According to r2SCAN meta-GGA, rhombohedral Y2ScAlO6 (R-3) has a directionally averaged hole effective mass (harmonic mean) of 0.999 mₑ.